First-principles data

BaZrO3 (space group I4/mcm), Mg replacing Zr, 1 out of 8 by PBEsol (remark: doubtful: the moment doesn't fit the electron count, so bands are partly filled on this k-mesh) → net magnetic moment of the simulation cell (spin only) 1.468 Bohr magnetons, largest local magnetic moment (spin contribution) 0.146 Bohr magnetons